Computed values

When a vacancy of N next to interstitial H in wurtzite AlN [P63mc] (charge -2) is calculated with DFT-r2SCAN (remark: such values missed their lab check, which had only other elements), the mean initial-state Al 2p binding energy shift of 2 atoms at 1.4 Å from the defect centre, relative to the pristine crystal is -0.93 eV, the Al 2p binding energy shift from the defect-free crystal in the initial-state approximation, for one atom 2.5 Å from the defect centre (lower value of 2 site types at this distance) is -1.32 eV, the initial-state Al 2p core-level binding energy shift relative to the pristine crystal for an atom 2.5 Å from the defect center (higher value of 2 inequivalent site types at that distance) is -1.19 eV, the Al 2p binding energy shift relative to defect-free bulk in the initial-state approximation (single atom 2.6 Å from the defect centre) is -0.97 eV, the Al 2p binding energy shift relative to defect-free bulk in the initial-state approximation (single atom 2.7 Å from the defect centre) is -0.90 eV and the Al 2p binding energy shift from the defect-free crystal in the initial-state approximation, for one atom 3.5 Å from the defect centre (lower value of 2 site types at this distance) is -0.94 eV.
We ran DFT-r2SCAN on a Co-on-Al substitution (CoAl) in α-Al2O3 [R-3c] (charge 0) (remark: such values missed their lab check, which had only other elements) and found that its Al 2p binding energy shift relative to defect-free bulk in the initial-state approximation (single atom 2.6 Å from the defect centre) is 0.08 eV, its mean initial-state Al 2p binding energy shift of 3 atoms at 2.8 Å from the defect centre, relative to the pristine crystal is -0.05 eV and its mean initial-state Al 2p binding energy shift of 2 atoms at 3.3 Å from the defect centre, relative to the pristine crystal is -0.07 eV.